| formula | system | theory | remark | result |
|---|---|---|---|---|
| an As dangling bond (backed by one As, one Ga and one In) near the interface of Al2O3 on As-terminated In0.5Ga0.5As(001) | 0.9 Å into the In0.5Ga0.5As from interface 1, the upper As-terminated (001) face of In0.5Ga0.5As against Al2O3, Fermi level at the VBM of In0.5Ga0.5As, against H2 molecules | HSE | one site in one model; not checked against measurements | E<sub>form</sub>(q = +1) with respect to the H-passivated site 0.92 eV; E<sub>form</sub>(q = -1) with respect to the H-passivated site 0.72 eV |
| a Si dangling bond (backed by two Si and one O) near the interface of SiO2 on Si(001) (model 3) | 0.8 Å into the Si from interface 2, Fermi level at the VBM of Si, against H2 molecules | r²SCAN | one site in one model; not checked against measurements | E<sub>form</sub>(q = +1) with respect to the H-passivated site 0.75 eV; E<sub>form</sub>(q = 0) with respect to the H-passivated site 1.03 eV; E<sub>form</sub>(q = -1) with respect to the H-passivated site 2.15 eV |
| a Si dangling bond (backed by three C) near the interface of SiO2 on the polar faces of 4H-SiC (model 3) | 0.7 Å into the 4H-SiC from interface 1, the Si face, (0001), of 4H-SiC against SiO2, Fermi level at the VBM of 4H-SiC, against H2 molecules | r²SCAN | one site in one model; not checked against measurements | E<sub>form</sub>(q = +1) with respect to the H-passivated site 0.50 eV; E<sub>form</sub>(q = 0) with respect to the H-passivated site 1.57 eV; E<sub>form</sub>(q = -1) with respect to the H-passivated site 4.01 eV |
| Si dangling bond with two N and one O back bonds near the Si(001)/Si<sub>2</sub>N<sub>2</sub>O interface | 3.5 Å into the amorphous Si2N2O from interface 1, Fermi level at the VBM of Si, against H2 molecules | r²SCAN | one site in one model; not checked against measurements | E<sub>form</sub>(q = +1) with respect to the H-passivated site 2.57 eV; E<sub>form</sub>(q = 0) with respect to the H-passivated site 1.75 eV; E<sub>form</sub>(q = -1) with respect to the H-passivated site 2.87 eV |
| a Ga dangling bond (backed by three N) near the interface of HfO2 on GaN(0001) | 0.7 Å into the GaN from interface 1, the Ga face, (0001), of GaN against HfO2, Fermi level at the VBM of GaN, against H2 molecules | HISS | one site in one model; not checked against measurements | E<sub>form</sub>(q = +1) with respect to the H-passivated site -2.02 eV; E<sub>form</sub>(q = 0) with respect to the H-passivated site 1.33 eV; E<sub>form</sub>(q = -1) with respect to the H-passivated site 5.17 eV |
| near-interface Si dangling bond with three O back-bonds at SiO<sub>2</sub>/Si-strained Si<sub>0.75</sub>Ge<sub>0.25</sub>(001) | 3.6 Å into the amorphous SiO2 from interface 2, Fermi level at the VBM of Si0.75Ge0.25, against H2 molecules | HISS | one site in one model; not checked against measurements | E<sub>form</sub>(q = +1) with respect to the H-passivated site 2.03 eV; E<sub>form</sub>(q = 0) with respect to the H-passivated site 2.04 eV; E<sub>form</sub>(q = -1) with respect to the H-passivated site 4.04 eV |
| Si2=N• dangling bond near the Si<sub>3</sub>N<sub>4</sub>/polar Al<sub>0.25</sub>Ga<sub>0.75</sub>N interfaces | 3.4 Å into the amorphous Si3N4 from interface 2, the N face, (000-1), of Al0.25Ga0.75N against Si3N4, Fermi level at the VBM of Al0.25Ga0.75N, against H2 molecules | HSE | one site in one model; the defect moves or rebonds away from this site; not checked against measurements | E<sub>form</sub>(q = +1) with respect to the H-passivated site 0.70 eV |
| an O dangling bond (backed by two Al) near the interface of amorphous Al2O3 on monolayer WSe2 | 1.5 Å into the amorphous Al2O3 from interface 1, Fermi level at the VBM of monolayer WSe2, against H2 molecules | HSE06+D3(BJ) | one site in one model; not checked against measurements | E<sub>form</sub>(q = -1) with respect to the H-passivated site 1.44 eV |
| Ge DB backed by three Ge atoms near the Ge(001)/Al<sub>2</sub>O<sub>3</sub> interface | 0.3 Å into the Ge from interface 1, the upper (001) face of Ge against Al2O3, Fermi level at the VBM of Ge, against H2 molecules | HISS | one site in one model; includes a wider rearrangement of the stack; not checked against measurements | E<sub>form</sub>(q = +1) with respect to the H-passivated site -1.19 eV |
| Ga DB backed by three N atoms near the interface of SiO<sub>2</sub> with the polar faces of Al<sub>0.25</sub>Ga<sub>0.75</sub>N | 0.5 Å into the Al0.25Ga0.75N from interface 1, the metal face, (0001), of Al0.25Ga0.75N against SiO2, Fermi level at the VBM of Al0.25Ga0.75N, against H2 molecules | HISS | one site in one model; not checked against measurements | E<sub>form</sub>(q = +1) with respect to the H-passivated site -2.44 eV; E<sub>form</sub>(q = 0) with respect to the H-passivated site 1.18 eV; E<sub>form</sub>(q = -1) with respect to the H-passivated site 5.44 eV |
| trivalent Si center back-bonded to two Si atoms and one O atom near the interface of Si(001)/SiO<sub>2</sub>/Hf<sub>0.5</sub>Zr<sub>0.5</sub>O<sub>2</sub> | 0.6 Å into the Si from interface 1, the upper (001) face of Si against SiO2, Fermi level at the VBM of Si, against H2 molecules | r²SCAN | one site in one model; not checked against measurements | E<sub>form</sub>(q = +1) with respect to the H-passivated site 1.09 eV; E<sub>form</sub>(q = 0) with respect to the H-passivated site 1.21 eV; E<sub>form</sub>(q = -1) with respect to the H-passivated site 2.28 eV |
| Si dangling bond with two N and one O back bonds near the Si(001)/Si<sub>4</sub>O<sub>5</sub>N<sub>2</sub> interface | 1.9 Å into the amorphous Si4O5N2 from interface 1, Fermi level at the VBM of Si, against H2 molecules | r²SCAN | one site in one model; not checked against measurements | E<sub>form</sub>(q = +1) with respect to the H-passivated site 1.08 eV; E<sub>form</sub>(q = 0) with respect to the H-passivated site 1.77 eV; E<sub>form</sub>(q = -1) with respect to the H-passivated site 3.13 eV |
| trivalent silicon defect bonded to three Si atoms near the interface of ZrO<sub>2</sub>/SiO<sub>2</sub> on Si(001) | 0.6 Å into the Si from interface 1, the upper (001) face of Si against SiO2, Fermi level at the VBM of Si, against H2 molecules | r²SCAN | one site in one model; not checked against measurements | E<sub>form</sub>(q = +1) with respect to the H-passivated site 1.27 eV; E<sub>form</sub>(q = 0) with respect to the H-passivated site 1.12 eV; E<sub>form</sub>(q = -1) with respect to the H-passivated site 1.68 eV |
| Si_2O≡Si• center near the interface in model 2 of HfO<sub>2</sub>/SiO<sub>2</sub> on Si(001) | 0.6 Å into the Si from interface 4, the lower (001) face of Si against SiO2, Fermi level at the VBM of Si, against H2 molecules | r²SCAN | one site in one model; not checked against measurements | E<sub>form</sub>(q = +1) with respect to the H-passivated site 1.40 eV; E<sub>form</sub>(q = 0) with respect to the H-passivated site 1.33 eV; E<sub>form</sub>(q = -1) with respect to the H-passivated site 2.20 eV |
| a Ga dangling bond (backed by two As and one O) near the interface of Al2O3 on Ga-terminated GaAs(001) | 0.5 Å into the GaAs from interface 2, the lower cation-terminated (001) face of GaAs against Al2O3, Fermi level at the VBM of GaAs, against H2 molecules | r²SCAN | one site in one model; not checked against measurements | E<sub>form</sub>(q = +1) with respect to the H-passivated site 0.40 eV; E<sub>form</sub>(q = 0) with respect to the H-passivated site 0.94 eV; E<sub>form</sub>(q = -1) with respect to the H-passivated site 1.74 eV |
| dangling bond on an N atom bonded to three Ga, near Si<sub>3</sub>N<sub>4</sub>/polar-GaN interfaces | 1.0 Å into the GaN from interface 2, the N face, (000-1), of GaN against Si3N4, Fermi level at the VBM of GaN, against H2 molecules | HSE | one site in one model; not checked against measurements | E<sub>form</sub>(q = 0) with respect to the H-passivated site 2.59 eV; E<sub>form</sub>(q = -1) with respect to the H-passivated site 3.91 eV |